SiO2(101) surface (α-cristobalite) bearing 4.9 OH/nm² as single silanols, reaction O-AlMe2* + N2O → O-AlMe(OMe)* + N2 (oxidant's insertion; following O-H* + AlMe3 → O-AlMe2* + CH4; the grafted Al is bonded to one O and one OH of the surface), A = 1.63 nm² per surface cell
functional: rev-vdW-DF2//r²SCAN+rVV10
remark: not checked against measurements
activation energy from the adsorbed state: 1.53 eV
saddle-point energy relative to the separated reactants: 1.29 eV
E_b,rev referenced to the adsorbed products: 4.82 eV
overall kinetic barrier for reaction and desorption (largest cumulative climb between any state and a later one): 1.53 eV

Si(100)-(2×1), with one H on each dimer atom, etch step (*Si)2(*SiH)Si(OH) + H2O(g) + NH3(g) → (*Si)(*SiH)Si(OH)2 + *SiH + NH3(g) (H2O breaking the Si-Si back bond, with NH3 as the proton's relay), 1.18 nm² cell
functional: RPBE//r²SCAN+rVV10
remark: r2SCAN+rVV10 missed its lab check on barriers; a higher saddle may lie on the way; the saddle covers only a later part of the step
activation energy from the adsorbed state: 1.70 eV
relative TS energy (separated reactants = 0): 1.42 eV